DFT results

rev-vdW-DF2 gives SOCl2 (P21/c) (at 2 GPa) (remark: doubtful) a directional harmonic mean hole mass ⟨1/mh*⟩⁻¹ of 3.589 m₀.

r²SCAN gives Ca6NAsBi2 (Fm-3m) a directional harmonic mean hole mass ⟨1/mh*⟩⁻¹ of 0.148 m₀.

PBEsol predicts that rhombohedral ScTlS₂ (R-3m, #166) has a directional harmonic mean hole mass ⟨1/mh*⟩⁻¹ of 0.292 m₀, a modulus of rigidity (Hill average) of 33.18 GPa, a Young's modulus E in the Hill approximation of 83.47 GPa, a C11 of 101.9 GPa and a C12 of 29.34 GPa.

r2SCAN+D3(BJ) gives CO2 (Pa-3) (at 3 GPa) a directional harmonic mean hole mass ⟨1/mh*⟩⁻¹ of 3.440 m₀.

r2SCAN+D3(BJ) gives monoclinic C₄H₅N₂O₃P (P2₁/c, #14) (at 4 GPa) (remark: doubtful) a directional harmonic mean hole mass ⟨1/mh*⟩⁻¹ of 2.480 m₀.

LAK predicts that orthorhombic MgCdZn₂Te₄ (Amm2, #38) has a directional harmonic mean hole mass ⟨1/mh*⟩⁻¹ of 0.285 m₀.

PBEsol predicts that tetragonal Mg₂Hg₃S₄Se (I-4m2, #119) has a directional harmonic mean hole mass ⟨1/mh*⟩⁻¹ of 0.240 m₀, a modulus of rigidity (Hill average) of 16.09 GPa, a Young's modulus E in the Hill approximation of 44.09 GPa, a C11 of 85.85 GPa and a C12 of 35.88 GPa.

HSE06 gives tetragonal CdZnGeSe₄ (I-4, #82) (-3% biaxial strain parallel to (001)) (remark: doubtful) a directional harmonic mean hole mass ⟨1/mh*⟩⁻¹ of 0.737 m₀.